Computed values

crystal & system & theory & remark & energy of the initial state relative to the neutral passivated site alone and H2 in the gas [eV] & energy of the transition state relative to the neutral passivated site alone and H2 in the gas [eV] & energy of the final state relative to the neutral passivated site alone and H2 in the gas [eV] \\
\hline
O₂Si≡Si• centre near the SiO₂/Si(001) interface, model 2 & 0.9 Å into the amorphous SiO2 from interface 1, total charge 0, reaction: Si-H + H′2 → Si-H′ + HH′ & r2SCAN+rVV10 & one path at one site in one model; the same calculation in HSE06 missed its lab check & -0.01 & 2.22 & -0.12 \\